Computed values

PBEsol run on intermetallic MgYSc4(110) slab (P4/mmm, tetragonal), film 9.4 angstroms in thickness finished: work function φ = 3.02 eV
PBEsol run on Sc3InAl2N6 (Pmmm), Si substituting for Al, 1 in 8 finished: substitutional energy = 1.69 eV
PBEsol run on PbClI (P4/nmm, tetragonal) finished: formation energy from the elements = -1.00 eV atom⁻¹
r²SCAN run on Sr3MgV2O9 (P-3m1), Mo substituting for V, 1 in 6 finished: substitutional energy = 1.10 eV
MS-PBEl run on Fe2Sb2SeS (P-1) (remark: doubtful: it includes the strain energy of another functional's geometry) finished: enthalpy of mixing ΔH_mix from the P21/c end members FeSbSe and FeSbS = 8.943 meV atom⁻¹
r²SCAN run on LuLaO2 (R-3m) finished: N(E) within ~0.4 eV of EF = 0.225 states/eV per atom
EAM (force field) run on intermetallic Fe2Pd6Cu(001) slab (Fmmm, orthorhombic), film 11.6 angstroms in thickness finished: surface energy per unit area = 1.74 J/m²
HSE06 run on Hf4MnRh3 (P4/mmm), (110) surface, 11.4 Å film (remark: doubtful: it includes the strain energy of another functional's geometry) finished: surface energy per unit area = 1.83 J/m²
r²SCAN run on Cr3Si-type AlNb3 finished: N(E) within ~0.4 eV of EF = 1.203 states/eV per atom
PBEsol run on lead cadmium telluride Pb6CdTe7 (I4/mmm, tetragonal), Ga_Pb defect (site 2 of 3), 1 in every 12 substituted finished: calculated electronic gap between occupied and empty levels = 0.000 eV
PBEsol run on intermetallic CoGa2Al6(001) slab (Immm, orthorhombic), film 6.2 angstroms in thickness finished: surface energy per unit area = 1.00 J/m²
PBEsol run on intermetallic FeCoPt(100) slab (Imm2, orthorhombic), film 5.3 angstroms in thickness finished: N(E) within ~0.2 eV of EF = 1.096 states/eV per atom, spin polarization near the Fermi level = -62.89 %, maximum site-projected spin moment = 3.026 μB
PBEsol run on sillimanite (Al2SiO5), Zn_Si defect, 1 in every 4 substituted finished: total spin moment ms of the cell = 2 μB, maximum site-projected spin moment = 0.583 μB
HSE06 run on ordered PbS0.4Se0.6(010) slab (Immm, orthorhombic), film 12.1 angstroms in thickness finished: average distance from each atom to its closest neighbor = 2.787 angstrom, slab thickness between the outermost nuclei = 9.306 angstrom, minimum nearest-neighbour distance = 2.695 angstrom
MACE-MPA-0 (machine-learned potential) run on Ca3SeC3(11-20) slab (P-6m2, hexagonal), film 4.0 angstroms in thickness finished: surface energy per unit area = 0.61 J/m²
MGGAC run on zirconium tantalum carbide ZrTa2C (Cmmm, orthorhombic), (100)-oriented surface, film 7.2 angstroms in thickness finished: work function φ = 4.57 eV